Calculated properties

Crystal	Symmetry	Functional	Cell volume per atom [Å³/atom]
TlLaHf$_2$S$_6$	Pmn2$_1$	r2SCAN+rVV10	23.1